Computed values

With PBE+D3(BJ), we obtain for neutral H_i in Hf3S8Zr [P-3m1] (36-atom cell) a maximum host-atom displacement of 0.119 Å.